{"formula": "tetragonal PdIn₆", "sg": "P4/mmm, no. 123", "case": "Pd_In⁰ (site 3 of 3), cell size N_atoms = 28", "xc": "r²SCAN", "average outward displacement of the defect's nearest neighbors [angstrom]": 0.186, "maximum host-atom displacement [angstrom]": 0.515}
{"formula": "triclinic Hf₄S₃Se₃Te₂", "sg": "P1, no. 1", "case": "Te_Se⁰ (site 2 of 3), cell size N_atoms = 24", "xc": "r2SCAN+D3(BJ)", "average outward displacement of the defect's nearest neighbors [angstrom]": 0.042, "maximum host-atom displacement [angstrom]": 0.056}
{"formula": "rhombohedral Hf₃NbAl₈", "sg": "R3m, no. 160", "case": "V_Al⁰ (site 2 of 4), cell size N_atoms = 48", "xc": "r²SCAN", "average outward displacement of the defect's nearest neighbors [angstrom]": -0.154, "maximum host-atom displacement [angstrom]": 0.177}
{"formula": "triclinic LiFeO₃", "sg": "P1, no. 1", "case": "V_Li⁰ (site 2 of 2), cell size N_atoms = 30", "xc": "r²SCAN", "remark": "not the ground state", "average outward displacement of the defect's nearest neighbors [angstrom]": 0.029, "maximum host-atom displacement [angstrom]": 1.454}
{"formula": "cubic Ti₂NbSn", "sg": "Fm3̄m, no. 225", "case": "V_Nb⁰, cell size N_atoms = 32", "xc": "r²SCAN", "average outward displacement of the defect's nearest neighbors [angstrom]": -0.040, "maximum host-atom displacement [angstrom]": 0.040}
{"formula": "orthorhombic AlB₂PAs₂", "sg": "Imm2, no. 44", "case": "V_As⁰, cell size N_atoms = 30", "xc": "r²SCAN", "average outward displacement of the defect's nearest neighbors [angstrom]": 0.244, "maximum host-atom displacement [angstrom]": 0.508}
{"formula": "monoclinic Y₄BiAsTe₂", "sg": "P2/m, no. 10", "case": "V_As⁰, cell size N_atoms = 32", "xc": "r²SCAN", "average outward displacement of the defect's nearest neighbors [angstrom]": 0.131, "maximum host-atom displacement [angstrom]": 0.164}
{"formula": "trigonal SnPtSSe₃", "sg": "P3m1, no. 156", "case": "V_Pt⁰, cell size N_atoms = 24", "xc": "r2SCAN+D3(BJ)", "average outward displacement of the defect's nearest neighbors [angstrom]": -0.110, "maximum host-atom displacement [angstrom]": 0.791}
{"formula": "tetragonal Ge₃Si₅", "sg": "I4̄2m, no. 121", "case": "V_Si⁰ (next to 4 Si), cell size N_atoms = 64", "xc": "r²SCAN", "average outward displacement of the defect's nearest neighbors [angstrom]": -0.220, "maximum host-atom displacement [angstrom]": 0.226}
{"formula": "monoclinic B₆P₃AsSb₂", "sg": "Cm, no. 8", "case": "As_B⁰ (next to 1 P), cell size N_atoms = 36", "xc": "r²SCAN", "remark": "doubtful: the result may have an error that comes from the set-up or the analysis", "average outward displacement of the defect's nearest neighbors [angstrom]": 0.475}
{"formula": "monoclinic TiMo₂Al₈", "sg": "Cm, no. 8", "case": "V_Al⁰ (site 8 of 8), cell size N_atoms = 33", "xc": "r²SCAN", "average outward displacement of the defect's nearest neighbors [angstrom]": -0.034, "maximum host-atom displacement [angstrom]": 0.178}
{"formula": "monoclinic Ba₃Mg₂In₇", "sg": "C2/m, no. 12", "case": "V_Mg⁰, cell size N_atoms = 36", "xc": "r²SCAN", "average outward displacement of the defect's nearest neighbors [angstrom]": -0.128, "maximum host-atom displacement [angstrom]": 0.160}